DFT-r2SCAN run on Pt2TaGa (space group P63/mmc) finished: mean interband ε2 from 800 to 2500 nm = 14
DFT-r2SCAN run on ordered Mg0.2Cd0.8O (space group I4/mmm) finished: hole mass (in the ab plane) = 1.2 m_e, hole mass (along c) = 1.6 m_e
DFT-r2SCAN run on Ba2Ir2Si2B (space group C2/m) finished: colour CIELAB (L*) = 66, colour CIELAB (a*) = 5, colour CIELAB (b*) = -2, colour CIELAB (C*) = 6
DFT-r2SCAN run on EuCoOS (space group P63mc) finished: energy of formation = -1.92 eV/atom
DFT-r2SCAN run on Y2Pd3AgSi4 (space group P-4m2) finished: mean Bader charge (Y) = 1.77 e, mean Bader charge (Pd) = -1.27 e, mean Bader charge (Ag) = -0.48 e, mean Bader charge (Si) = 0.19 e
DFT-r2SCAN run on GdPdCd (space group P-62m) finished: site moments (Gd) = 7.16 μB
r2SCAN+U shifted to the HSE06 gap run on Ni6OF11 (space group P1) finished: refractive index at long wavelengths = 1.62, electronic permittivity = 2.61, refractive index at 589 nm = 1.65, birefringence at long wavelengths = 0.089, birefringence at 589 nm = 0.119, Abbe number = 21
r2SCAN+rVV10 run on C14H8Mn2MoN12 (space group P-1) finished: electrons per atom (filled shells, Mn 3d) = 5.2, band centre from the valence band top (filled shells, Mn 3d) = -2.25 eV, electrons per atom (filled shells, Mo 4d) = 4.9, band centre from the valence band top (filled shells, Mo 4d) = -4.39 eV, electrons per atom (filled shells, C 2p) = 2.5, band centre from the valence band top (filled shells, C 2p) = -5.18 eV